Si(100)-(2×1):H with one H bonded to each Si of every dimer, band of the antisymmetric C-H stretch of CH3 bonded to Si (6 modes per cell) at the reacting site after the step Si-H* + SiMe3Cl → Si-SiMe3* + HCl, 1.2 nm² cell / rev-vdW-DF2 (remark: the product may have lower forms) / mean length of the bonds involved in the stretch 1.103 angstrom
α-cristobalite SiO₂(101) slab bearing 4.9 single silanols (≡Si-OH) per square nanometer of surface, band of the O-H stretch of OH bonded to Si (3 modes per cell) at the reacting site before the step O-H* + HfBr4 → O-HfBr3* + HBr, 1.6 nm² cell / GGA-PBEsol / mean length of the bonds involved in the stretch 0.979 angstrom